DFT results

Task: estimate the r2SCAN meta-GGA result for a Ga atom (bonded to 4 O at 1.78 to 1.86 Å) in amorphous InGaZnO4 of low density (4.75 g/cm³) (defect-free, quenched sample 1) (remark: such values missed their lab check; a learned potential made the glass; the sign means little, as η is near 1).
Answer: C_Q(⁷¹Ga) -13.5 MHz and EFG asymmetry parameter η 0.90